Simulation summary

[MACE-MPA-0 (machine-learned potential)] CaMg5As4 [P-3m1], -1.5% biaxial strain in the (10-10) plane: ΔE vs. the undeformed cell = 2.632 meV per atom, average in-plane stress (tensile positive) = -1.282 GPa
[PBEsol+DMFT] hexagonal Ni₃N: maximum long-time d-shell magnetic moment in the paramagnetic phase = 0.097 μB, maximum instantaneous local moment of a d shell = 1.073 μB, mass enhancement m*/m = 1.538
[MACE-MPA-0 (machine-learned potential)] Sc2TiC2 [C2/c] (remark: without LO-TO splitting): maximum zone-center phonon frequency (no LO-TO splitting) = 584 cm-1
[DFT (LDA)] silver bismuth gallium telluride (Ag₂BiGaTe₄) [I4̄]: formation energy from the elements = -0.07 eV atom⁻¹
[vdW-DF-cx] intermetallic Ta₂V₃Ni [R3̄m]: formation energy from the elements = -0.15 eV atom⁻¹
[DFT-PBEsol] In4GaAlP2As4 [P1]: incompressibility = 63 GPa
[MACE-MPA-0 (machine-learned potential)] Sc2Zr2Ag [I4/mmm]: wavenumber of the lowest-lying optical phonon at the Brillouin zone centre (negative if imaginary) = 78.01 cm-1
[HISS] B₅N₂SbPAs [Cm]: atomic volume = 10.3 Å^3/atom
[HSE12s] indium antimonide (InSb) [Cmcm], ε_biax = +3.6% in the (010) plane: calculated band gap E_g = 0.00 eV; vs experiment: unstrained InSb (sphalerite, F-43m): band gap 0.17 eV (300 K, direct)
[DFT-r2SCAN] In2AlGaP3As [Cm], -0.5% biaxial strain in the (010) plane: wavenumber of the lowest-lying optical phonon at the Brillouin zone centre (negative if imaginary) = 67.02 cm-1, mean high-frequency relative permittivity = 9.340, directionally averaged long-wavelength refractive index = 3.056
[DFT-r2SCAN] SiO₂ [Cc], ε_biax = +0.8% in the (010) plane: maximum distance from Si to its first-shell neighbors = 1.614 angstrom
[DFT-r2SCAN] SnZn₄SSe₄ [R3m]: atomic volume = 24.3 Å^3/atom